Computed values

OH-terminated α-quartz SiO<sub>2</sub>(0001) (9.7 geminal silanols/nm²), etch step (*O)2SiF2 + HF(g) + H2O(g) → (*O)SiF3 + *OH + H2O(g) (HF breaking the Si-O back bond, with H2O as the proton's relay), 1.44 nm² surface cell by HSE06-D3(BJ)//r2SCAN+rVV10 (remark: not checked against measurements) => total co-adsorption energy of the two molecules in the initial state, negative for binding -1.30 eV, ΔE (separated reactants → separated products) 0.09 eV, reaction energy from the separated reactants to the separated products, at the best site found -0.27 eV, reaction energy with products still adsorbed, relative to the separated reactants -0.52 eV
rupture of the silicon–oxygen bond of the low-k organosilicate model compound Si(CH<sub>3</sub>)<sub>3</sub>-OH by the HF<sub>2</sub>⁻ anion in an aqueous medium, explicit solvation by 3 extra waters, 1 molar etchant, direct channel, not via an adduct by PBE0-D3(BJ)/SMD//B3LYP-D4 (remark: this method missed its lab check; the change with temperature is unreliable) => log10 of the per-bond transition state theory rate in s⁻¹ at 80 °C in 1 M etchant -1.1
a free-standing (010) film of 6 cation layers cut from polar orthorhombic (Pca21) HfO2, polar axis c, with 1 H2O taken up on each face per 26 Å² cell by HSE06 on r2SCAN+rVV10 geometries (remark: not checked against measurements; sensitive to the arrangement of H; the k-mesh can miss a band edge) => ionization energy averaged over both surfaces 7.61 eV, electron affinity averaged over both surfaces 1.60 eV, theoretical energy gap (counting any surface states) 6.02 eV
t-Hf<sub>0.25</sub>Zr<sub>0.75</sub>O<sub>2</sub> (space group P42/nmc) with uncompensated vacancies on 6.25% of the O sublattice, stress-free, Zr<sub>24</sub>Hf<sub>8</sub>O<sub>60</sub> SQS supercell, one configuration by r2SCAN+rVV10 (remark: not checked against measurements) => average high-frequency dielectric constant ε<sub>∞</sub> 5.98
reaction TiCl<sub>3</sub>(NH<sub>2</sub>)(g) → TiCl<sub>3</sub>(g) + NH<sub>2</sub>(g) by r2SCAN-D4//ωB97X-D3(BJ) (remark: not checked against measurements) => ΔE<sub>diss</sub>(0 K) 3.49 eV
gas-phase reaction TiH(OMe)3 → Ti(OMe)2 + MeOH by transition-state theory on ωB97M-V//PBE0-D3(BJ) (remark: not checked against measurements; the saddle lies below the separated products; unsure, as CCSD(T) disagrees; the program warned about an electronic state; the products need a change of spin) => base-10 logarithm of the high-pressure limiting rate constant (in s⁻¹) at 200 °C -11.5, base-10 logarithm of the high-pressure limiting rate constant (in s⁻¹) at 300 °C -7.0, base-10 logarithm of the high-pressure limiting rate constant (in s⁻¹) at 400 °C -3.8
fluorinated rutile TiO2(110), with 5.2 terminal F and 5.2 bridging F per nm², band of the skeletal bend at Ti bonded to two F and four O (mixed with the symmetric Ti-F stretch of F bonded to two Ti; motion of the slab's own bonds; 3 modes per cell), cell area 1.1 nm² by r2SCAN+rVV10 (remark: not checked against measurements; one of several forms of this termination; less sure, as it couples to atoms that were held) => absolute IR intensity A per cell (E-field perpendicular to the surface) 70 km/mol
amorphous In-Ga-Zn oxide (In:Ga:Zn = 5:1:3), O atom (of a hydroxyl; neighbours Zn at 2.07 Å (which has 4 O), In at 2.19 Å (6 O), In at 2.29 Å (6 O); H at 0.987 Å; 0.99 Å from the defect) at interstitial H (charge -1; as a hydroxyl; nearest metals Zn at 2.4 Å, Zn at 2.4 Å, In at 2.7 Å, In at 2.7 Å and Ga at 2.7 Å) by r²SCAN (remark: such values missed their lab check; a learned potential made the glass; it may ionize in a larger cell; metals trap two of the electrons, and in HSE06 such forms are almost never as stable as charge +1) => ¹⁷O NMR quadrupolar coupling parameter C_Q -4.74 MHz, asymmetry parameter of the nuclear quadrupole interaction 0.56
near-interface Si dangling bond with one O and two Si back-bonds at SiO<sub>2</sub>-covered Si<sub>0.75</sub>Ge<sub>0.25</sub>(001) strained to Si, 0.7 Å into the Si0.75Ge0.25 from interface 2, total charge 0, reaction: Si• + H2O → Si-OH + H by LC-ωPBE (remark: one path at one site in one model; the released atom ends up bonded, not free; an end point may not be fully relaxed; more than one step, with one saddle converged; the path dips below its start; not checked against measurements) => energy barrier from the initial state to the transition state 0.21 eV
Rh [Fm-3m], dissolved Ir by RPBE on r2SCAN geometries (remark: the same calculation in r2SCAN missed its lab check on differences between solutes) => equilibrium vacancy-mechanism diffusion activation energy Q, measured from its lowest-energy site 3.83 eV
gas-phase dissociation SiH3(NMe2) → SiH3 + NMe2 by ωB97M-V//ωB97X-D3(BJ) (remark: not checked against measurements) => ΔE<sub>diss</sub>(0 K) 3.83 eV
Al(N(CH3)3) adsorbed on Ir(111) by rev-vdW-DF2 (remark: this method missed its lab check) => formation energy w.r.t. Al(s) + CH<sub>4</sub>(g) + NH<sub>3</sub>(g) + H<sub>2</sub>(g) -0.48 eV
amorphous InGaZnO4 of low density (5.24 g/cm³), O atom (bonded to 2 Ga and 2 Zn; 3.83 Å from the defect) at an O vacancy holding one H (charge +1; as H on metal; the missing O was bonded to 2 In and 2 Zn; nearest metals In at 2.0 Å, Zn at 2.2 Å, In at 2.2 Å, Zn at 2.3 Å and Ga at 3.4 Å) by LAK on r2SCAN geometries (remark: such values missed their lab check; a learned potential made the glass; the sign means little, as η is near 1) => ¹⁷O NMR quadrupolar coupling parameter C_Q -2.81 MHz
cubic gallium monoarsenide [No. 216] by r²SCAN => a-axis length 5.670 Å [measured: a = 5.653 Å (cubic)]
CH<sub>3</sub>I(ads) on NiAl(110) with Al/Ni termination by optB88-vdW//rev-vdW-DF2 (remark: the same calculation in rev-vdW-DF2 missed its lab check on binding energies) => G<sub>ads</sub> (harmonic), 10 Pa, 200 °C 0.59 eV, G<sub>ads</sub> (harmonic), 10 Pa, 300 °C 0.80 eV, G<sub>ads</sub> (harmonic), 10 Pa, 400 °C 1.01 eV
Ge(111) with a monolayer of H (one on each outermost Ge atom), etch step (*Ge)3GeH + HCl(g) → (*Ge)3GeCl + H2(g) (HCl replacing H), 1.25 nm² surface cell by RPBE//r2SCAN+rVV10 (remark: not checked against measurements) => energy of adsorption before reaction (negative = favourable) 0.04 eV, ΔE<sub>rxn</sub> with reactants and products at infinite separation -0.56 eV, relative energy of the adsorbed product state (separated reactants = 0) -0.55 eV, E<sub>des</sub> of the gaseous product 0.00 eV